{"formula": "SnSi5", "sg": "P2/m", "case": "Bi substituting for Sn, 1 in 4", "xc": "MACE-MPA-0 (machine-learned potential)", "substitution energy [eV]": 0.71}
{"formula": "Ni3Sn", "sg": "P63/mmc", "case": "Pb substituting for Sn, 1 in 6", "xc": "DFT-PBE", "remark": "doubtful: it includes the strain energy of another functional's geometry", "substitution energy [eV]": 1.42}
{"formula": "rhombohedral bismuth selenide Bi3Se4", "sg": "R-3m", "case": "point defect Pb_Bi (site 1 of 2), 1 of 12 replaced", "xc": "PBE+D3", "remark": "doubtful: it includes the strain energy of another functional's geometry", "substitution energy [eV]": -0.96}
{"formula": "cubic titanium pyrophosphate", "sg": "Pa-3", "case": "point defect Ge_P, 1 of 8 replaced", "xc": "DFT-PBEsol", "substitution energy [eV]": 4.67}
{"formula": "orthorhombic SiGe", "sg": "Iba2", "case": "point defect Sn_Ge, 1 of 16 replaced", "xc": "DFT-PBE", "substitution energy [eV]": 0.27}
{"formula": "cubic boron arsenide", "case": "point defect S_As, 1 of 16 replaced", "xc": "PW91", "remark": "doubtful: it includes the strain energy of another functional's geometry", "substitution energy [eV]": 1.39}
{"formula": "monoclinic hafnium zirconium nitride HfZr7N8", "sg": "C2/m", "case": "point defect Bi_Zr (site 2 of 4), 1 of 14 replaced", "xc": "DFT-PBE", "substitution energy [eV]": 7.19}
{"formula": "monoclinic HfSi5C6", "sg": "Pm", "case": "point defect B_C (site 2 of 6), 1 of 12 replaced", "xc": "DFT-PBEsol", "remark": "doubtful: it includes the strain energy of another functional's geometry", "substitution energy [eV]": 1.74}
{"formula": "trigonal Mo2S3Te", "sg": "P3m1", "case": "point defect As_Te, 1 of 4 replaced", "xc": "PET-OMat-S+D3(BJ) (machine-learned potential)", "substitution energy [eV]": -0.01}
{"formula": "CdHgTe2", "sg": "P-4m2", "case": "Sb substituting for Te, 1 in 16", "xc": "DFT-r2SCAN", "substitution energy [eV]": 1.24}
{"formula": "alpha-quartz SiO2", "sg": "P3121", "case": "B substituting for Si, 1 in 9", "xc": "DFT (LDA)", "remark": "doubtful: it includes the strain energy of another functional's geometry", "substitution energy [eV]": 4.07}
{"formula": "monoclinic Cd5S4Se", "sg": "Cm", "case": "point defect In_Cd (site 3 of 5), 1 of 15 replaced", "xc": "WC", "remark": "doubtful: it includes the strain energy of another functional's geometry", "substitution energy [eV]": 0.77}
{"formula": "orthorhombic titanium molybdenum rhenium sulfide TiMo2ReS8", "sg": "Pmm2", "case": "point defect N_S (next to 2 Mo and 1 Ti), 1 of 16 replaced", "xc": "MACE-MPA-0 (machine-learned potential)", "remark": "doubtful: it includes the strain energy of another functional's geometry", "substitution energy [eV]": 1.25}
{"formula": "trigonal Ge5SiC2", "sg": "P3m1", "case": "point defect As_Ge (next to 3 Ge and 1 Si), 1 of 20 replaced", "xc": "r²SCAN+rVV10", "remark": "doubtful: it includes the strain energy of another functional's geometry", "substitution energy [eV]": 0.33}
{"formula": "cubic vanadium carbide", "case": "point defect Zr_V, 1 of 16 replaced", "xc": "SCAN", "remark": "doubtful: it includes the strain energy of another functional's geometry", "substitution energy [eV]": 0.21}
{"formula": "rhombohedral In2TeP", "sg": "R-3m", "case": "point defect Se_P, 1 of 7 replaced", "xc": "PET-OMAD-S (machine-learned potential)", "substitution energy [eV]": -0.84}